compound  system  method  remark  result
GaAs (space group F-43m) doped with 8.1×10²⁰ cm⁻³ C occupying 3.7% of the Ga sublattice  periodic charge-neutral doping, pristine r2SCAN lattice constants  r²SCAN  -  ⟨Δa/a⟩ expected on full cell relaxation -0.494 %; dopant-induced linear strain normalized to dopant density -6.08 Å3
InAs (F-43m) with Cd on 3.12% of the In sites (5.6×10²⁰ cm⁻³)  periodic array of neutral dopants, at the undoped r2SCAN+rVV10 lattice  r²SCAN  not checked against measurements  ⟨Δa/a⟩ expected on full cell relaxation -0.030 %; dopant-induced linear strain normalized to dopant density -0.54 Å3; calculated bandgap variation arising from impurity-induced lattice strain alone 0.005 eV
SiGe (F-43m) with P on 6.25% of the Si sites (1.5×10²¹ cm⁻³)  ordered alloy, periodic array of neutral dopants, at the undoped r2SCAN lattice  r²SCAN  not checked against measurements; rough, as the carriers share unlike valleys  ⟨Δa/a⟩ expected on full cell relaxation -0.115 %; dopant-induced linear strain normalized to dopant density -0.79 Å3; calculated bandgap variation arising from impurity-induced lattice strain alone -0.005 eV
SiGe (space group F-43m) doped with 2.2×10²⁰ cm⁻³ B occupying 0.926% of the Ge sublattice  atomically ordered alloy, neutral dopants on a regular lattice, r2SCAN cell of the dopant-free crystal  r²SCAN  not checked against measurements  ⟨Δa/a⟩ expected on full cell relaxation -0.159 %; dopant-induced linear strain normalized to dopant density -7.34 Å3; calculated bandgap variation arising from impurity-induced lattice strain alone -0.007 eV
Bi-substituted 4H-SiC (P63mc, 2.08% of Si atoms replaced, dopant density 1.0×10²¹ cm⁻³)  periodic array of neutral dopants, site beside 4 C (quasi-cubic), at the undoped r2SCAN lattice, site symmetry 3m  r²SCAN  not checked against measurements; another form is close in energy, and other methods may prefer it  ⟨Δa/a⟩ expected on full cell relaxation 0.497 %; c-axis lattice strain upon cell relaxation 0.516 %; stress-free strain perpendicular to c 0.488 %; dopant-induced linear strain normalized to dopant density 4.93 Å3; calculated bandgap variation arising from impurity-induced lattice strain alone 0.000 eV
nitrogen-doped Si$_{3}$Ge (P-4m2) containing 7.5×10²⁰ cm⁻³ of substitutional N_Si (2.08% of that sublattice)  ordered alloy, periodic array of neutral dopants, site beside 4 Si, at the undoped r2SCAN lattice, site symmetry m  r²SCAN  not checked against measurements  ⟨Δa/a⟩ expected on full cell relaxation -0.448 %; c-axis lattice strain upon cell relaxation -0.514 %; stress-free strain perpendicular to c -0.415 %; dopant-induced linear strain normalized to dopant density -5.95 Å3; calculated bandgap variation arising from impurity-induced lattice strain alone -0.025 eV
Al-doped GaAs (F-43m, 6.25% of Ga sites substituted, 1.4×10²¹ cm⁻³)  periodic charge-neutral doping, pristine r2SCAN lattice constants  r²SCAN  -  ⟨Δa/a⟩ expected on full cell relaxation 0.012 %; dopant-induced linear strain normalized to dopant density 0.09 Å3
P63mc phase of ZnO incorporating 1.2×10²¹ F atoms per cm³ in place of 2.78% of its O atoms  periodic charge-neutral doping, pristine r2SCAN lattice constants  r²SCAN  not checked against measurements  ⟨Δa/a⟩ expected on full cell relaxation 0.272 %; c-axis lattice strain upon cell relaxation 0.336 %; stress-free strain perpendicular to c 0.239 %; dopant-induced linear strain normalized to dopant density 2.31 Å3; calculated bandgap variation arising from impurity-induced lattice strain alone -0.013 eV